DFT results

* NbIr in P4/mmm: SCAN C33 508 GPa, C44 138 GPa, C66 54.5 GPa